formula  symmetry  system  method  result
Nb4SnC2P  P-6m2  (11-20) surface, 4.9-Å-thick slab  DFT-PBEsol  γ_surf 2.45 J/m²
PtSeTe  P21/m  (010) surface, 7.8 Å film  PET-OMAD-S (machine-learned potential)  γ_surf 0.98 J/m²
SrMgAl3  I-4m2  neutral Al self-interstitial, calculated in a cell of 45 atoms  hybrid DFT (HSE06)  D(E) averaged from about 0.4 eV below to about 0.4 eV above EF 0.265 states/eV per atom
Hf2SnS5Se  Cm  -  HSE06+D3(BJ)  calculated band gap Eg 1.37 eV